Calculated properties

Hf6Sb2As, thin film exposing the (10-10) face, film thickness ~13 Å, plane indexed on the ordered lattice
functional: HSE06
theoretical VBM–CBM gap: 0.0 eV

tetragonal AgAl8 in I4/mmm, No. 139, (001)-oriented surface, film 8.0 angstroms in thickness
functional: r2SCAN+SOC
theoretical VBM–CBM gap: 0.0 eV